First-principles data

According to r2SCAN meta-GGA, hexagonal GaN (P63mc) in which Se substitutes for 2.08% of the N (dopant concentration 9.2×10²⁰ cm⁻³) (neutral dopants arranged periodically, cell fixed to the undoped r2SCAN cell) (remark: not checked against measurements) has a change from spin-orbit coupling in the Fermi level's depth in the band (undoped host with as many electrons in rigid bands) of 0.000 eV.
At the r2SCAN meta-GGA level, heavily phosphorus-doped Si₃Ge (P-4m2, doping concentration 1.9 × 10²⁰ cm⁻³, 1.56% of the Ge sublattice) (ordered alloy, periodic dopants in charge state q = 0, undoped lattice parameters from r2SCAN) (remark: not checked against measurements) shows a change from spin-orbit coupling in the Fermi level's depth in the band (undoped host with as many electrons in rigid bands) of 0.000 eV.
At the r²SCAN on r²SCAN+rVV10 geometries level, 2H-WS₂ (P63/mmc) containing 2.3×10²¹ cm⁻³ substitutional As_S defects (6.25% of S sites) (bulk layered material, neutral dopants in a periodic supercell, r2SCAN+rVV10 lattice constants of the pristine host) (remark: not checked against measurements) shows a change from spin-orbit coupling in the Fermi level's depth in the band (undoped host with as many holes in rigid bands) of -0.058 eV.
According to r2SCAN meta-GGA, crystalline InP (F-43m) containing 6.25 Mg_In impurities per hundred In sites (1.2×10²¹ cm⁻³) (neutral dopants in a periodic supercell, undoped r2SCAN+rVV10 lattice parameters) (remark: not checked against measurements) has a change from spin-orbit coupling in the Fermi level's depth in the band (undoped host with as many holes in rigid bands) of 0.029 eV.
At the r2SCAN meta-GGA level, Bi-doped SiGe (F-43m, 7.3×10²⁰ cm⁻³, 3.12% of Si sites substituted) (ordered alloy, periodic dopants in charge state q = 0, undoped lattice parameters from r2SCAN) (remark: not checked against measurements) shows a change from spin-orbit coupling in the Fermi level's depth in the band (undoped host with as many electrons in rigid bands) of 0.000 eV.
At the r2SCAN meta-GGA level, β-Ga2O3 (C2/m) with Ce on 2.5% of the Ga sites (9.5×10²⁰ cm⁻³) (periodic array of neutral dopants, site beside 6 O, at the undoped r2SCAN lattice) (remark: not checked against measurements; dopant states pin the Fermi level, so the carrier count is an estimate) shows a change from spin-orbit coupling in the Fermi level's depth in the band (undoped host with as many electrons in rigid bands) of 0.000 eV.
According to r2SCAN meta-GGA, diamond-structure Si (Fd-3m) in which Bi replaces 0.463% of the atoms (N_Bi = 2.3×10²⁰ cm⁻³) (neutral dopants arranged periodically, cell fixed to the undoped r2SCAN cell) (remark: not checked against measurements) has a change from spin-orbit coupling in the Fermi level's depth in the band (undoped host with as many electrons in rigid bands) of 0.000 eV.
At the r2SCAN meta-GGA level, hexagonal GaN (P63mc) in which Te substitutes for 2.08% of the N (dopant concentration 9.2×10²⁰ cm⁻³) (neutral dopants arranged periodically, cell fixed to the undoped r2SCAN cell) (remark: not checked against measurements) shows a change from spin-orbit coupling in the Fermi level's depth in the band (undoped host with as many electrons in rigid bands) of 0.000 eV.